Y2IrNiB2N2 in P-4m2 / DFT (r2SCAN) / lattice parameter a: 3.569 Å / unit-cell edge length c: 7.571 Å
NaTl3Br4 in Cmmm, tellurium at the bromine position (TeBr) (next to 2 Na and 4 Tl), 6.25% Te doping / DFT (r2SCAN) / lattice parameter a: 9.360 Å / b lattice parameter: 12.90 Å / unit-cell edge length c: 4.563 Å / average of the 6 shortest interatomic distances from the doping site: 3.249 Å / lattice volume change on a per-atom basis: -0.960 %
Ir3Ni in Pmmm / DFT (r2SCAN) / lattice parameter a: 2.696 Å / b lattice parameter: 3.736 Å / unit-cell edge length c: 5.310 Å / density ρ: 19.72 g/cc / average nearest-neighbor distance: 2.616 Å / minimum interatomic distance: 2.583 Å
Ta3V8Au in P3m1, scandium at the tantalum position (Sc_Ta) (next to 3 Au, 1 Ta and 12 V), 11.1% Sc doping / DFT (r2SCAN) / lattice parameter a: 5.034 Å / unit-cell edge length c: 8.134 Å / average of the 16 shortest interatomic distances from the doping site: 2.993 Å / lattice volume change on a per-atom basis: 0.674 %